compound & space group & case & functional & remark & result \\
\hline
niobium disilicide & P6$_{2}$22 & neutral Nb vacancy, chemical potentials bounded by the elemental phases or spontaneous vacancy formation, competing compounds not considered & optB86b-vdW on r²SCAN geometries & not checked against measurements & formation energy under Nb-rich conditions 3.65 eV; formation energy under Si-rich conditions 2.05 eV \\
In$_{2}$O$_{3}$(111) (bixbyite, hydroxylated, bridging OH: 3.4 nm⁻²) & - & Ga atom (in CH4GaO; bonded to O and C, and to 2 O of the surface) of the adsorbed product of the step O-GaMe2* + H2O → O-GaMe(OH)* + CH4 (earlier: GaMe3 binds at O-H and loses Me as CH4), adsorption density 0.56 nm⁻² & HSE06 ΔSCF on r²SCAN+rVV10 geometries & its lab check passed, but had no case like this; its calibration, in a metal, may not carry over; the product may have lower forms & Ga 2p3/2 BE (vs. E$_{vac}$ of the adsorbate-free surface, one-point calibration to experiment) 1121.64 eV \\
amorphous Si3N4 with 4.3 NH2 and 4.3 NH per nm² & - & etch step (*N)3Si(OH) + H2O(g) + H2O(g) → (*N)2Si(OH)2 + *NH + H2O(g) (H2O breaking the Si-N back bond, with a second H2O as the proton's relay), at the Si that starts bonded to O at 1.65, N at 1.73, N at 1.78 and N at 1.79 Å, whose 1.78 Å bond breaks, 1.16 nm² cell & RPBE//r²SCAN+rVV10 & not checked against measurements; its edge-sharing tetrahedra may be unusually reactive; one patch of a glass that a learned potential made; one site of one small amorphous model; the surface is metastable, as it has a lower form & ΔE$_{rxn}$ with reactants and products at infinite separation 0.65 eV; reaction energy before product desorption (relative to isolated reactants) 0.45 eV \\
titanium(III) nitride & Fm$\bar{3}$m & open-type step running in the [11$\bar{2}$] direction on the (111) facet with titanium termination, (153) vicinal, unreconstructed one-layer step, 4.5 Å wide terraces, PBEsol lowest-energy edge termination at midpoint chemical potentials, least-coordinated Ti having 3 neighbours, Δn(N) = +1 per period vs. bulk and terraces & RPBE on rescaled PBEsol geometries & the same calculation in r2SCAN+rVV10 missed its lab check; the unreconstructed terrace may be unstable against steps & formation energy per step period at the center of the chemical potential range bounded by the pure elements -856 meV; step formation energy β per unit length (chemical potentials halfway between the elemental limits) -163.2 meV/Å; step formation energy per period in the Ti-rich limit (μ_Ti of pure Ti) 679 meV; step formation energy per period in the N-rich limit (μ_N of pure N) -2390 meV \\
corundum (aluminum(III) oxide) & - & pair made of an O self-interstitial and an Y dopant on an Al site, +2 charge state, S = 1, near-C1 symmetry & PBEsol on HSE06 geometries & - & N↑ − N↓ summed over all Al atoms 0.01 electrons; N↑ − N↓ summed over all O atoms 1.98 electrons; N↑ − N↓ summed over all Y atoms 0.01 electrons \\
IrAl intermetallic & Pm$\bar{3}$m & vacancy-mediated W diffusion, substitutional on the Ir site, paired with V_Ir & RPBE on r²SCAN geometries & not checked against measurements; a structure wasn't relaxed in its final electronic state; an upper bound; activation energies built on it missed their lab check & 3D migration barrier 4.41 eV; E$_{saddle}$,max (solute hops) − E$_{min}$ (solute–vacancy pair) 3.99 eV \\
amorphous In-Ga-Zn oxide (In:Ga:Zn = 5:1:3) & - & mean spectrum of 8 random O atoms, defect-free, quenched sample 6, 1 eV broadening, energy scale calibrated to ZnO's measured peak & r²SCAN with a full core hole & not checked against measurements; a learned potential made the glass & O K-edge absorption intensity at the top of peak 1 of 2 (as a cross section) 0.89 Mb; O K-edge XAS peak cross-section (peak 2 of 2) 0.78 Mb \\
germanium vacancy (V_Ge) near the interface of SiO$_{2}$ with (001)-oriented Si$_{0.5}$Ge$_{0.5}$ biaxially strained to match silicon & - & at a depth of 9.0 Å in the Si$_{0.5}$Ge$_{0.5}$ from interface 2, with 2 Ge + 2 Si as nearest neighbors & HISS & one site in one model; a nearby site is lower; a lower state of another sort isn't counted; not converged with the cell's size; the same calculation in HSE06 missed its lab check & spacing of the (q/q−1) and (q+1/q) charge transition levels, U_eff = ε(q/q−1) − ε(q+1/q), at q = 0 0.43 eV; spacing of the (q/q−1) and (q+1/q) charge transition levels, U_eff = ε(q/q−1) − ε(q+1/q), at q = -1 0.30 eV \\
bare cubic TaN(100), distorted & - & reaction MoO2Cl* → MoO2* + Cl* (further dissociation; following MoO2Cl2 → MoO2Cl* + Cl*; the grafted Mo is bonded to one N and one Ta of the surface), 1.54 nm² cell & r²SCAN+rVV10 & not checked against measurements; a higher saddle may lie on the way; its electronic state is in doubt; other bonds change too; the forward barrier counts from a state in which a bond has already changed; the ideal slab's distortion is peculiar to this cell; the saddle covers only a later part of the step; the saddle may be that of another motion; the starting surface has a lower form & reaction barrier referenced to the starting point of the path 0.02 eV \\
free-standing (001) slab of polar orthorhombic (Pca21) Hf$_{0.5}$Zr$_{0.5}$O$_{2}$ with 6 cation layers & - & c as polar axis, alternating Hf and Zr planes, 1×2 cell, positive face terminated by 2 OH⁻ and negative face by 2 H⁺, 1 Mg for Hf with 1 O vacancy per cell of 53 Å², dopants in the mid-slab layers & PBEsol on r²SCAN+rVV10 geometries & not checked against measurements; the doped film is only metastable; includes a rearrangement of a face; sensitive to the arrangement of H; its sign can depend on which middle layer the dopants took & E$_{vac}$ offset change vs. undoped film (P+ face minus P− face) -0.38 eV \\
6-cation-layer unsupported (101) slab of anatase TiO$_{2}$ (space group I41/amd) & - & p(2×1), clean surfaces, 2 Nd on Ti sites plus 1 O vacancy per 39 Å², dopants one cation layer below the surface & one-shot HSE06 on r²SCAN+rVV10 orbitals and geometries & not checked against measurements; includes a move of the O vacancy to the surface; one-shot gaps come out too wide in this compound; the k-mesh can miss a band edge; 4f levels left out & electron affinity E$_{ea}$ of the film face nearer the dopant atoms 3.86 eV; EA (far face) 4.11 eV; calculated VBM–CBM gap (counting any surface states) 4.29 eV \\
pristine CaO(100) surface & - & reaction CaCl2* + pyridine(g) → CaCl2(py)* (py = pyridine) at a top Ca atom (originally bonded to 5 O), lateral cell area of 1.37 nm² & r²SCAN+rVV10 & not checked against measurements; a state may be metastable & reaction energy of ligand uptake -0.91 eV \\
α-quartz germanium(IV) oxide & P3$_{1}$21 & pair made of a Si dopant on a Ge site and a F dopant on an O site, spin-1/2 center with charge 0 and roughly C1 symmetry & r²SCAN on HSE06 geometries & this charge is never the stable one & N↑ − N↓ summed over all F atoms 0.09 electrons; N↑ − N↓ summed over all Ge atoms 0.50 electrons; N↑ − N↓ summed over all O atoms 0.40 electrons; N↑ − N↓ summed over all Si atoms 0.00 electrons \\
gaseous IrO4 & - & name: iridium tetroxide & G0W0@ωB97X-D3(BJ)//ωB97X-D3(BJ) & not checked against measurements & electron binding energy of occupied level 1, numbered downward from the highest with degenerate levels taken together 10.0 eV; electron binding energy of occupied level 2, numbered downward from the highest with degenerate levels taken together 12.4 eV; electron binding energy of occupied level 3, numbered downward from the highest with degenerate levels taken together 12.7 eV; electron binding energy of occupied level 4, numbered downward from the highest with degenerate levels taken together 13.2 eV; electron binding energy of occupied level 5, numbered downward from the highest with degenerate levels taken together 13.7 eV; electron binding energy of occupied level 6, numbered downward from the highest with degenerate levels taken together 14.0 eV \\
amorphous In-Zn oxide (In:Zn = 2:1) & - & In atom (bonded to 6 O; 2.93 Å from the defect) at an O vacancy holding two H (charge +2; as one H on metal and a hydroxyl; the missing O was bonded to 4 In; nearest metals In at 2.1 Å, In at 2.3 Å, In at 2.3 Å, In at 2.7 Å and Zn at 3.7 Å) & LAK on r²SCAN geometries & such values missed their lab check, which had only other elements; a learned potential made the glass & ¹¹⁵In quadrupolar coupling constant C_Q -205 MHz \\
w-aluminium nitride & - & pair made of an Al vacancy and an Y dopant on an Al site, charge 0, spin 3/2, about Cs symmetry, nucleus: Al with 4 N at 1.82 to 1.89 Å, 3.19 Å from the atom with the most spin, mean of 2 alike & PBEsol on HSE06 geometries & the isotropic part lacks core polarization & isotropic component of the aluminum-27 hyperfine interaction -6.75 MHz; b(²⁷Al) = (A$_{∥}$ − A$_{iso}$)/2 0.35 MHz \\
O interstitial close to the Si(001)/HfO$_{2}$ interface & - & 0.7 Å into the Si from interface 1, the upper (001) face of Si against HfO2, bonded to 2 Si at charge 0, bonded to 1 Hf + 2 Si at charge -2 & DFT-HSE06 & one site in one model; a metastable level; not converged with the cell's size; this method missed its lab check; includes rebonding & vertical CTL (-1 → -2) referenced to the Si VBM 1.35 eV; relaxation energy after the vertical transition from charge -1 to -2 0.89 eV; ΔQ = (Σ m$_{i}$ ΔR_i²)^½ between charge states -1 and -2 19.0 amu^½ Å \\
(2×2)-O/Ru(0001) (1/4 ML O, hcp) with an additional 15.9 F nm⁻² adsorbed & - & removal of one surface atom as RuF2(g), lateral cell area of 1.01 nm² & rev-vdW-DF2//r²SCAN+rVV10 & not checked against measurements; a rebuilt layer, which a real surface needn't reach; an upper bound & energy of removal at the most favourable site found, using surface ligands where any are needed 4.04 eV \\
gas-phase dissociation W(CO)5(py) → W(CO)4(py) + CO & - & py: pyridine & r²SCAN-D4//ωB97X-D3(BJ) & not checked against measurements & bond dissociation energy (BDE) at 0 K 1.96 eV \\
gaseous AsO2(OH) & - & name: hydroxodioxoarsenic & G0W0@ωB97X-D3(BJ)//ωB97X-D3(BJ) & - & electron binding energy of occupied level 7, numbered downward from the highest with degenerate levels taken together 17.6 eV \\
a single Rh adatom on Mg(0001) & - & - & RPBE & the same calculation in r2SCAN+rVV10 missed its lab check on barriers & hopping barrier along the easiest diffusion direction 0.199 eV \\
As$_{2}$Se$_{3}$ glass & - & one CO molecule & r²SCAN+rVV10 & not checked against measurements; a learned potential made the glass; in some cells a lower path may be missing, or one of the path's saddles is unconfirmed, so the barrier may be too low & median percolation barrier for permeation through 5 glass cells, each measured from the free gas 0.84 eV; permeation barrier including zero-point energy, from the gas phase to the top of the easiest path through the glass (median over 5 cells) 0.87 eV; diffusion energy barrier ΔE$_{diff}$ (top of the easiest pathway through the glass, with the lowest-energy site as zero), median value for 5 cells 0.95 eV; diffusion barrier height ΔE‡ + ΔZPE (highest point of the easiest path through the glass minus the lowest site, median of 5 cells) 0.95 eV \\
Pbcn-phase HfO$_{2}$ with Al and Nb substituting 6.25% and 6.25% of the cations, respectively & - & film constrained in plane to the (001) net of the polar phase, biaxially strained by -2%, own lowest-energy orientation, alloy modeled by one Hf$_{28}$Al$_{2}$Nb$_{2}$O$_{64}$ SQS & r²SCAN+rVV10 & - & cell volume normalized per cation site 35.48 Å3; σ$_{in}$-plane, mean (+ tensile, − compressive) -0.8 GPa \\
aqueous conversion of [Ti(C2H3O2)2(OH)3]⁻ (distorted octahedral, singlet, ligand bound by 3 carboxyl O) to [TiO(C2H3O2)2(OH)(H2O)2]⁻ (octahedral, singlet, ligand bound by 2 carboxyl O) & - & balanced by liquid water; ligand, in any protonation state: acetate & PBE0-D3(BJ)/SMD//B3LYP-D4 with no outer waters & not checked against measurements & ΔG⦵ at 25 °C 15.2 kJ mol⁻¹ \\
Si$_{3}$N$_{4}$/GaN (polar faces) & - & N atom (bonded to 1 H at 1.01 Å and 3 Ga at 1.95 to 1.97 Å; bonded to the added H; 6.2 Å into the GaN from the interface at the N face (000-1) of GaN) at interstitial H (charge +1; 5.2 Å into the GaN from the interface at the N face (000-1) of GaN) in a stack & r²SCAN ΔSCF on HSE06 geometries & atoms' shifts narrowly missed their lab check; one small model of the interface & N 1s binding energy shift with respect to the same atom without the defect 1.29 eV \\
tungsten silicide & I4/mmm & vacancy-mediated Os diffusion, substitutional on the W site, paired with V_W & optB86b-vdW on r²SCAN geometries & the same calculation in r2SCAN missed its lab check; may not be converged with the cell's size; an upper bound & diffusion activation energy at constant vacancy concentration 6.24 eV \\
H$_{2}$O$_{2}$ adsorbed on the (111) face of iridium after preadsorption of 1.9 C5H4CH3 groups per nm² & - & simulation cell of 1.61 nm² in the surface plane & optB88-vdW//rev-vdW-DF2 & the same calculation in rev-vdW-DF2 missed its lab check on clean surfaces; the clean surface's cell may differ in width & change in adsorption energy relative to the clean surface (positive = weaker binding) -0.06 eV \\
the reaction Al(CH3CH(CH2)CH3)2(acac)* → Al(CH3CH(CH2)CH3)(acac)* + CH3CH(CH2)CH3* on Al/Ru-terminated RuAl(110) & - & acac: acetylacetonate & RPBE//rev-vdW-DF2 & - & saddle-point energy with respect to the gaseous reactant 1.17 eV \\
amorphous In-Ga oxide (In:Ga = 3:1) & - & In atom (bonded to 5 O; 2.03 Å from the defect) at an O vacancy (charge +2; the missing O was bonded to 3 In and 1 Ga; nearest metals In at 2.0 Å, In at 2.0 Å, Ga at 2.2 Å, In at 2.6 Å and Ga at 3.7 Å) & DFT-r2SCAN & not checked against measurements; a learned potential made the glass; without the cell's charged background, about 0.2 eV higher per unit of positive charge; with the core hole its sign may differ & In 1s binding energy shift without final-state effects, relative to the In average in the defect-free film 0.07 eV; ΔE$_{B}$(In 1s, initial state) with respect to the same site in the defect-free cell 0.10 eV \\
atomic carbon adsorbed on the Si-terminated (210) surface of HfSi (b < c < a setting) & - & - & rev-vdW-DF2 & this method missed its lab check; the surface itself rearranges & ΔE$_{form}$ (ref. CH$_{4}$(g) and H$_{2}$(g)) 2.07 eV \\
electron-induced cleavage of a free Cr(C$_{2}$H$_{4}$)(CO)$_{4}$ molecule into neutral Cr(C$_{2}$H$_{4}$)(CO)$_{3}$, the CO⁺ fragment ion and 2 outgoing electrons & - & - & r²SCAN-D4//ωB97X-D3(BJ) & not checked against measurements & 0 K thermochemical limit for the reaction 15.72 eV \\
gas-phase abstraction Si(CH3)3(N(CH3)2) + CF3 → Si(CH3)3(N(CH2)(CH3)) + CHF3 & - & - & transition-state theory with Eckart tunneling on r²SCAN-D4//ωB97X-D3(BJ) & - & log10(k$_{∞}$/cm³ molecule⁻¹ s⁻¹) at 100 °C -13.4; log10(k$_{∞}$/cm³ molecule⁻¹ s⁻¹) at 200 °C -13.7; log10(k$_{∞}$/cm³ molecule⁻¹ s⁻¹) at 300 °C -13.8; log10(k$_{∞}$/cm³ molecule⁻¹ s⁻¹) at 400 °C -13.9 \\